First-principles data

When gaseous cyclohexanone is calculated with binary-encounter-Bethe (BEB) theory on G0W0 levels//ωB97X-D3(BJ) (remark: not checked against measurements), the total ionization cross section at an incident electron energy of 70 eV is 16.8 Å², the total ionization cross section at an incident electron energy of 100 eV is 16.5 Å², the total ionization cross section at an incident electron energy of 200 eV is 13.3 Å², the total ionization cross section at an incident electron energy of 500 eV is 7.88 Å² and the total ionization cross section at an incident electron energy of 1000 eV is 4.80 Å².

When RhF$_{6}$ on the Al/Rh-terminated (110) surface of RhAl at an initial F coverage of 9.9 atoms nm⁻² (surface cell area 1.01 nm²) is calculated with rev-vdW-DF2 (remark: the surface itself rearranges; the layer rearranges into a lower form than its reference; an adsorbed state may be short-lived; it may split as it lands; the layer has a lower arrangement that the search missed; the search may have missed a lower arrangement of the layer; may include a further rebuilding of the surface), the net charge of the adsorbed species by Bader analysis is -2.69 e, the change in surface work function after adsorption is 0.41 eV and the highest harmonic wavenumber of the adsorbate is 628 cm⁻¹.

We ran LDA on Mg-Sn co-doped wurtzite AlN with 16.7% Mg and 16.7% Sn on the cation sites (zero stress, one Al$_{32}$Mg$_{8}$Sn$_{8}$N$_{48}$ SQS supercell, best unconstrained minimum-energy path found for switching 48 f.u.) (remark: not checked against measurements) and found that its polarization switching barrier is 73.8 meV per formula unit.

When a Ga atom (bonded to 4 O; 3.78 Å from the defect) at an O vacancy with one H 2.6 Å away (charge -1; as H on metal; the missing O was bonded to 3 In and 1 Ga; the metals nearest to the vacant site are In at 1.7 Å, Ga at 2.2 Å, In at 2.2 Å, Ga at 2.5 Å and Ga at 3.5 Å) in amorphous In-Ga oxide (In:Ga = 2:1) is calculated with HSE06 on r²SCAN geometries (remark: such values missed their lab check; a learned potential made the glass; metals trap two of the electrons, and in HSE06 such forms are almost never as stable as charge +1), the ⁷¹Ga quadrupolar coupling constant C_Q is 18.1 MHz.